Simulation summary

## Rh3Sb in I4/mmm
r²SCAN results
magnetic polarization J: 0.30 T
spin polarisation at the Fermi level: 4 %

## Y3ZnAl3 in C2/m
r²SCAN results
C$_{46}$: 0.8 GPa

## Ni$_{2}$Rh$_{4}$IrPt in P4/mmm, #123
r²SCAN results
fractional change in magnetic moment per fractional change in volume: 4.12
bulk modulus B: 254 GPa

## CaCdCoF$_{6}$ in P$\bar{3}$1c, #163
r2SCAN+U results
principal component of the electric field gradient at the calcium site: 2.83 ×10²¹ V/m²
quadrupole asymmetry parameter for calcium: 0.00
Ca quadrupolar coupling constant C$_{Q}$ (absolute value): 2.80 MHz
highest ν$_{NQR}$(Ca): 0.599 MHz
principal component of the electric field gradient at the cadmium site: 2.84 ×10²¹ V/m²
quadrupole asymmetry parameter for cadmium: 0.00

## NbFeP$_{2}$ in Pnma, #62
r²SCAN results
incompressibility: 161 GPa

## Zr$_{5}$Si$_{2}$Te in I4/mcm, #140
r²SCAN results
colour parameter L*: 74
a* value: 2
b*: 2
chroma C*: 3

## La$_{2}$Zn$_{2}$Sn in P4/mbm, #127
r²SCAN results
closest Zn–Zn contact distance: 2.51 angstrom
Zn–Sn nearest-neighbor distance: 2.92 angstrom
La–Zn nearest-neighbor distance: 3.19 angstrom

## Ba$_{2}$GeO$_{2}$Te$_{2}$ in P2$_{1}$/m, #11
r2SCAN+rVV10 results
density of states effective mass for electrons: 0.46 m_e
CB effective density of states at 300 K: 7.8e+18 cm⁻³
ΔE to next CB: 0.74 eV
effective mass of a hole (m*$_{h}$): 1.3 m_e
hole DOS effective mass: 2.8 m_e
valence-band effective DOS at 300 K: 1.1e+20 cm⁻³

## Ti$_{2}$NbZn$_{6}$ in P6/mmm, #191
r²SCAN results
average net Bader charge per Ti atom: 1.20 e
average net Bader charge per Nb atom: 0.85 e
average net Bader charge per Zn atom: -0.54 e

## MnPdPtAl in F$\bar{4}$3m, #216
r²SCAN results
incompressibility: 173 GPa

## Na$_{2}$AgTiF$_{8}$ in Cmmm, #65
HSE06 results
highest Ag on-site moment magnitude within atom-centered spheres: 0.57 Bohr magnetons
highest F on-site moment magnitude within atom-centered spheres: 0.12 Bohr magnetons

## Zn$_{4}$V$_{2}$O$_{9}$ in P2$_{1}$, #4
r²SCAN results
C$_{46}$: -1.5 GPa

## TmMgSn in I4/mmm, #139
r²SCAN results
N_5d(E$_{F}$) of Tm in states/(eV·Tm atom): 0.54
N_5s(E$_{F}$) of Sn in states/(eV·Sn atom): 0.009
N_5p(E$_{F}$) of Sn in states/(eV·Sn atom): 0.21

## ordered Hg$_{0.5}$Cd$_{0.5}$F$_{3}$ in R$\bar{3}$, #148
r²SCAN results
electron band mass: 10.00 m_e

## BaIr$_{2}$Ga$_{9}$ in P6/mmm, #191
r²SCAN results
G: 49.7 GPa
Young's modulus (Y): 126 GPa
Poisson ratio (ν): 0.26
theoretical density: 8.28 g cm⁻³
bulk modulus B: 86.5 GPa
universal anisotropy index A^U: 0.17

## Li$_{3}$Ba$_{6}$I$_{14}$ in P3, #143
r2SCAN+rVV10 results
g(E$_{F}$): 0.22 per eV per atom